{"compound": "HfZrNbS6", "space_group": "P312", "system": "sheet, 2 layers", "method": "rVV10", "cleaving energy [J m-2]": 0.44}